DFT results

unsaturated bond on a Ga atom bonded to three N atoms, close to the interface of SiO2 on GaN(1-100), 0.7 Å deep in GaN, measured from interface 2 by TASK (remark: one site in one model; shallow levels aren't counted) => equilibrium charge state with E_F = E_VBM of GaN 1 e, stable charge q at the GaN conduction-band edge Fermi level position 0.00 e